Crystal	Symmetry	Case	Method	Remark	Result
Ga₂TeSe	#156	-	vdW-DF	doubtful: the gap is so narrow that the bands may be inverted	directionally averaged hole effective mass (harmonic mean) 0.174 m0
Mo₂TiSe₆	#156	shear strain of +1.8% between the [11̄00] and [112̄0] directions	v2-sregTM	doubtful: the average over energy may be far from the value at the Fermi level itself, and can even change the other way	electronic DOS in a window of about ±0.2 eV centered on the Fermi energy 0.164 states/eV per atom